First-principles data

| Compound | Case | Method | Remark | Result |
|---|---|---|---|---|
| the reaction Ru(dmbd)(CO)3* → Ru(CH3C(CH)C(CH2)CH3)(CO)3* + H* on Ru(0001) precovered with 3.8 NH per nm² | 1.59 nm² cell, dmbd: 2,3-dimethylbutadiene | harmonic transition-state theory on rev-vdW-DF2 | this method missed its lab check on clean surfaces' barriers; DFT didn't follow the whole path; may be too fast, as any rise to the separated fragments isn't counted | log10 of the forward rate constant in s⁻¹ at 200 °C 9.6; log10 of the forward rate constant in s⁻¹ at 300 °C 10.3; log10 of the forward rate constant in s⁻¹ at 400 °C 10.9; log10 of the reactive sticking coefficient at 300 °C, neglecting site blocking by the layer 0.0 |
| the reaction Si(CH3)2(N(CH3)2)* → N(CH3)2* + Si(CH3)2* on Mo(110) | - | harmonic transition-state theory on rev-vdW-DF2 | this method missed its lab check on barriers | log10 of the forward rate constant in s⁻¹ at 200 °C 6.6; log10 of the forward rate constant in s⁻¹ at 300 °C 7.8; log10 of the forward rate constant in s⁻¹ at 400 °C 8.7; log10(k_rev/s⁻¹) at 300 °C, per site at unit coverages 5.4 |